Computed values

Task: estimate the rVV10 result for WMo3Se4Te4 in P3m1 (+2.25% shear strain between [1-100] and [11-20]).
Answer: calculated band-gap energy 0.33 eV

Q: What does HSE12 give for Al<sub>4</sub>AsP<sub>2</sub>Sb in Amm2 (+1.5% biaxial strain in the (001) plane, other dimensions held)?
A: The calculated band-gap energy is 1.44 eV.

Task: estimate the OFR2 result for V3Nb3Ir2 in R32.
Answer: calculated band-gap energy 0.00 eV

Task: estimate the vdW-DF-C09 result for Mo2IrCu in Fmmm.
Answer: calculated band-gap energy 0.00 eV

Task: estimate the PBEsol+DMFT result for Br<sub>6</sub>NiSr in R-3m.
Answer: calculated band-gap energy 0.00 eV

Task: estimate the M08-SO result for Li<sub>3</sub>NaS<sub>4</sub>Ti in P-43m.
Answer: calculated band-gap energy 6.14 eV

Q: What does PBEsol+DMFT give for BaP<sub>2</sub>Ti in R-3m?
A: The calculated band-gap energy is 0.00 eV.

Q: What does PBEsol+SOC give for BiNi<sub>2</sub> in Fd-3m?
A: The calculated band-gap energy is 0.00 eV.

Task: estimate the MGGAC result for AsGa<sub>4</sub>NP<sub>2</sub> in P-4m2.
Answer: calculated band-gap energy 1.12 eV

Task: estimate the HSE06+D3(BJ) result for HfTiS6 in Pm.
Answer: calculated band-gap energy 1.45 eV

Task: estimate the GW (G₀W₀@PBE) result for half-Heusler titanium cobalt antimonide in F-43m (+0.75% biaxial strain in the (001) plane).
Answer: calculated band-gap energy 1.40 eV

Task: estimate the HSEsol+SOC result for GaIn<sub>3</sub>Mg<sub>2</sub>O<sub>8</sub> in R-3m (-3.6% biaxial strain in the (11-20) plane, other dimensions held).
Answer: calculated band-gap energy 3.95 eV